Simulation summary

HSE06-D3(BJ)//r2SCAN+rVV10 run on amorphous SiO2 surface with an OH density of 4.1 nm⁻², reaction [C2F3O2]* + Ru(EtCp)2 → EtCp* + [C2F3O2]Ru(EtCp) (Ru(EtCp)2 = bis(ethylcyclopentadienyl)ruthenium) at a full inhibitor layer of CF3COOH (bound by CF3COOH + OH* → C2O2F3* + H2O; 3.4 per nm²), less one molecule per cell,, lateral cell area: 1.45 nm² (remark: not checked against measurements; one patch of a glass that a learned potential made; the separated products may be too high; the slab has a lower form) finished: reaction energy including product desorption, relative to the separated reactants = 2.72 eV